Calculations on the second intermediate in the aqueous cleavage of the Si-O bond of Si(OH)3-OH by HF (6 further explicit waters, etchant at 1 mol/L, associative path; at this point: adduct) with ωB97M-V/SMD//B3LYP-D4 yield a WBI of the Si–O bond to the leaving group of 0.44, an IAO partial charge of the central Si of 1.93 e, a partial charge on the leaving oxygen from intrinsic atomic orbital analysis of -0.73 e and a Si-F WBO (newly formed bond) of 0.51.

With ωB97M(2) with measured sublimation enthalpies and rev-vdW-DF2's formation energy of the solid, we obtain for the reaction TiCpCl3(g) + 7 SiH2I2(g) → TiSi2(s) + 7/2 SiI4(g) + 3/2 SiCl2(g) + 5/2 C2H2(g) + 7 H2(g) (remark: the same calculation in ωB97M-V missed its lab check) a ΔrH(298 K) of 7.12 eV.